When La$_6$Mn$_4$O$_7$P$_4$ in P-4m2, no. 115 is calculated with DFT-HSE06, the volume is 18.6 Å³ per atom.
We ran DFT-PBE on barium yttrium tantalum oxide (Ba$_2$YTaO$_6$) in Fm-3m, no. 225 and found that its volume is 15.4 Å³ per atom.
We ran DFT-PBE on lanthanum bismuth manganese oxide (LaBiMn$_2$O$_6$) in R3, no. 146 and found that its volume is 12.3 Å³ per atom.
We ran r2SCAN+rVV10 on Br$_2$CdSeSn in Cmcm, no. 63 and found that its volume is 28.2 Å³ per atom.
We ran r2SCAN+U on FeB3O6 in P63/m and found that its volume is 11.5 Å³ per atom.
We ran r2SCAN+rVV10 on FOTi in P4/mmm, no. 123 and found that its volume is 10.6 Å³ per atom.
We ran r2SCAN+rVV10 on BaSiOS2 in P21 and found that its volume is 23.9 Å³ per atom.
When potassium chromium fluoride (K$_3$Cr$_4$F$_{12}$) in R-3, no. 148 is calculated with HSE06+D3, the volume is 14.3 Å³ per atom.
We ran PBE0 on bismuth aluminum fluoride (BiAlF$_6$) in P4$_1$22, no. 91 and found that its volume is 20.7 Å³ per atom.
We ran HSE06+D3 on lithium tin fluoride (LiSnF$_3$) in R3m, no. 160 and found that its volume is 13.0 Å³ per atom.
We ran r2SCAN+rVV10 on Cl$_3$ITa in Immm, no. 71 and found that its volume is 27.9 Å³ per atom.
When lithium gadolinium telluride (LiGdTe$_2$) in R-3m, no. 166 is calculated with DFT-r2SCAN, the volume is 29.5 Å³ per atom.
We ran DFT-PBE on intermetallic Li$_6$CoAl$_3$ in P4mm, no. 99 and found that its volume is 16.2 Å³ per atom.
We ran DFT-r2SCAN on calcium nickel ruthenium boride (CaNiRu$_2$B$_2$) in Cmmm, no. 65 and found that its volume is 12.4 Å³ per atom.
When PSiTi in P4/nmm, no. 129 is calculated with DFT-r2SCAN, the volume is 14.7 Å³ per atom.
We ran DFT-r2SCAN on intermetallic MgTiOsSn in F-43m, no. 216 and found that its volume is 16.5 Å³ per atom.